We ran r2SCAN+rVV10 on Ga4SnSb2Te (I-42m) and found that its maximum directional lattice thermal conductivity at 300 K from the Boltzmann transport equation with r2SCAN is 14.89 W m-1 K-1.

We ran r2SCAN+rVV10 on NbRhGe (F-43m) (temperature: 300, grain: 20) and found that its maximum directional lattice thermal conductivity at 300 K from the Boltzmann transport equation with r2SCAN is 36.41 W m-1 K-1, its average LTC at 300 K excluding isotope scattering, from r2SCAN Boltzmann transport calculations is 39.56 W m-1 K-1, its Γ_4ph/Γ_total of heat-carrying phonons at 300 K (r2SCAN, BTE) is 4.6 %, its mean free path above which phonons carry half of the heat at 300 K (Boltzmann transport, r²SCAN) is 70.8 nm, its lattice contribution to the thermal conductivity along a at 300 K (Boltzmann transport, r2SCAN functional) is 36.41 W m-1 K-1 and its κ_L along b at 300 K (r2SCAN, phonon BTE) is 36.41 W m-1 K-1.

We ran r2SCAN meta-GGA on magnesium orthogermanate (Mg2GeO4) (Fd-3m) (temperature: 300, grain: 20) and found that its maximum directional lattice thermal conductivity at 300 K from the Boltzmann transport equation with r2SCAN is 33.72 W m-1 K-1, its average LTC at 300 K excluding isotope scattering, from r2SCAN Boltzmann transport calculations is 35.34 W m-1 K-1, its Γ_4ph/Γ_total of heat-carrying phonons at 300 K (r2SCAN, BTE) is 2.5 %, its mean free path above which phonons carry half of the heat at 300 K (Boltzmann transport, r²SCAN) is 116.3 nm, its lattice contribution to the thermal conductivity along a at 300 K (Boltzmann transport, r2SCAN functional) is 33.72 W m-1 K-1 and its κ_L along b at 300 K (r2SCAN, phonon BTE) is 33.72 W m-1 K-1.

We ran r2SCAN meta-GGA on PmCu2BS4 (Ama2) and found that its maximum directional lattice thermal conductivity at 300 K from the Boltzmann transport equation with r2SCAN is 0.98 W m-1 K-1.

When Li3Nb3MoRu4Ge4 (R3m) (temperature: 300) is calculated with r2SCAN meta-GGA, the maximum directional lattice thermal conductivity at 300 K from the Boltzmann transport equation with r2SCAN is 20.47 W m-1 K-1, the average LTC at 300 K excluding isotope scattering, from r2SCAN Boltzmann transport calculations is 20.60 W m-1 K-1, the Γ_4ph/Γ_total of heat-carrying phonons at 300 K (r2SCAN, BTE) is 4.5 %, the mean free path above which phonons carry half of the heat at 300 K (Boltzmann transport, r²SCAN) is 54.7 nm, the lattice contribution to the thermal conductivity along a at 300 K (Boltzmann transport, r2SCAN functional) is 20.47 W m-1 K-1 and the κ_L along b at 300 K (r2SCAN, phonon BTE) is 20.47 W m-1 K-1.